Calculated properties

Q: What does r2SCAN+rVV10 give for a freestanding (111)-oriented Hf$_{0.5}$Zr$_{0.5}$O$_2$ thin film 6 cation layers thick, cut from the ferroelectric orthorhombic Pca2_1 phase (polar axis c, Hf and Zr in alternate planes, 1×2 cell, with 2 × (OH⁻ added on the positive face and H⁺ added on the negative face), doped with 1 Si for Hf per 91 Å² cell, dopants in the outermost cation layer at the polarization's negative face) (remark: not checked against measurements)?
A: The ECN_av(Si) is 4.0, the mean silicon bond length ⟨d⟩ is 1.650 angstrom, the mean Si Bader charge is 3.19 e and the average change in bond vectors far from the dopants is 0.00 angstrom.